Calculated properties

At the PBEsol on HSE06 geometries level, a substitutional nickel impurity at the hafnium site (Ni_Hf) in monoclinic hafnia (charge 0, spin 1, about C1 symmetry, nucleus: O with 1 Ni at 2.08 Å and 3 Hf at 2.09 to 2.20 Å, 2.08 Å from the atom with the most spin) (remark: the ground state is unsure; not a gapped ground state in this method) shows a ¹⁷O Fermi contact term of -25.8 MHz, an axial component of the ¹⁷O hyperfine tensor, (A∥ − A_iso)/2 of -7.99 MHz, an oxygen-17 quadrupole coupling constant (QCC) of -2.36 MHz and an atomic spin population (Voronoi partitioning) of 0.108 electrons.